With MS0, we obtain for bismuth replacing tellurium (site 2 of 6) in CsSiTe3 (space group Cc) (substituted fraction x = 1/24) (remark: doubtful: it includes the strain energy of another functional's geometry) a substitution energy E_sub of 0.99 eV.